Ga8Te5Se3 [Pm], Pm order with 53% unlike pairs by rev-vdW-DF2 → energy relative to the Pm order with 36% unlike pairs -5.636 meV/atom